* Sn3PbSe4 [Pm-3m]: PBE energy of mixing from PbSe and SnSe in the Fm-3m structure 5.358 meV/atom